Simulation summary

Calculations on LaRu2Ge2 (I4/mmm) (element: Ge) with r²SCAN, harmonic yield a one-dimensional root-mean-square displacement of germanium at 298 K from r2SCAN of 0.07 Å.